When ReTeS (space group F-43m) is calculated with DFT-PBE, the formation enthalpy is -0.4 eV atom⁻¹. When Rb2PdAs2 (space group Cmcm) is calculated with DFT (r2SCAN), the formation enthalpy is -0.6 eV atom⁻¹. We ran DFT (r2SCAN) on CsHgInF6 (space group Pmmm) and found that its formation enthalpy is -2.4 eV atom⁻¹. Experimentally, Na3CrCl6 (P-31c) has a formation enthalpy of -415.7 kcal/mol. We ran r2SCAN+U on Na3CrCl6 (space group P-31c) and found that its formation enthalpy is -1.8 eV atom⁻¹. We ran DFT-PBE on RhSn4 (space group I4/mmm) and found that its formation enthalpy is -0.2 eV atom⁻¹. When Lu2MnS4 thiospinel is calculated with DFT (r2SCAN), the formation enthalpy is -2.0 eV atom⁻¹. When MnCoAl2 (space group P4/mmm) is calculated with DFT (r2SCAN), the formation enthalpy is -0.4 eV atom⁻¹. We ran DFT (r2SCAN) on Ta2Co (space group Fd-3m) and found that its formation enthalpy is 0.0 eV atom⁻¹. When CeNiOs2B2 (space group Cmmm) is calculated with DFT (r2SCAN), the formation enthalpy is -0.5 eV atom⁻¹. We ran r2SCAN+rVV10 on AgHgOBr (space group P21/c) and found that its formation enthalpy is -0.4 eV atom⁻¹. When RuBrCl7 (space group C2) is calculated with r2SCAN+rVV10, the formation enthalpy is -0.5 eV atom⁻¹. We ran DFT (r2SCAN) on Rb3MnH5 (space group I4/mcm) and found that its formation enthalpy is -0.2 eV atom⁻¹. We ran DFT (r2SCAN) on KMn3O6 (space group P21/m) and found that its formation enthalpy is -2.0 eV atom⁻¹. When ZnThWO6 (space group P-1) is calculated with DFT (r2SCAN), the formation enthalpy is -2.7 eV atom⁻¹. We ran DFT-PBE on BaC2O4·H2O (space group C2/m) and found that its formation enthalpy is -1.6 eV atom⁻¹. We ran DFT (r2SCAN) on CeNbN3 (space group P21/m) and found that its formation enthalpy is -1.4 eV atom⁻¹. When ZnB2S4 (space group I-4) is calculated with DFT (r2SCAN), the formation enthalpy is -0.6 eV atom⁻¹. We ran DFT-PBE on Li8Al4As (space group R-3m) and found that its formation enthalpy is -0.3 eV atom⁻¹. When Y3ScO6 (space group R-3) is calculated with r2SCANh, the formation enthalpy is -3.9 eV atom⁻¹. When Cs2SnBr6 (space group Fm-3m) is calculated with DFT-PBE, the formation enthalpy is -1.3 eV atom⁻¹. We ran PBE+U on BaSrFe2O6 (space group R-3m) and found that its formation enthalpy is -2.2 eV atom⁻¹. When LiZnP (space group P63mc) is calculated with DFT (r2SCAN), the formation enthalpy is -0.6 eV atom⁻¹. We ran hybrid DFT (HSE06) on LuO(IO3) (space group C2/m) and found that its formation enthalpy is -1.6 eV atom⁻¹. When Lu2OSe2 (space group P21/m) is calculated with r2SCAN+rVV10, the formation enthalpy is -2.7 eV atom⁻¹. We ran r2SCAN+rVV10 on Na3MgSbTe (space group R3m) and found that its formation enthalpy is -0.8 eV atom⁻¹. As measured, K2SnBr6 (phase not stated) has a formation enthalpy of -1218 kJ/mol (298 K). When K2SnBr6 (space group P21) is calculated with r2SCAN+rVV10, the formation enthalpy is -1.3 eV atom⁻¹. We ran DFT (r2SCAN) on RbHg2 (space group Imma) and found that its formation enthalpy is -0.3 eV atom⁻¹. We ran DFT (r2SCAN) on AcBC2N2 (space group P-1) and found that its formation enthalpy is -0.5 eV atom⁻¹. We ran DFT-PBEsol on Na11Zr8Ti2S24 (space group C2/m) and found that its formation enthalpy is -1.5 eV atom⁻¹. We ran DFT-PBE on BaSr(O2)3 (space group Pm-3) and found that its formation enthalpy is -1.4 eV atom⁻¹. When Rh4As3Te5 (space group R3) is calculated with DFT (r2SCAN), the formation enthalpy is -0.5 eV atom⁻¹. When BeSiF6 (space group R-3) is calculated with r2SCAN0, the formation enthalpy is -3.4 eV atom⁻¹.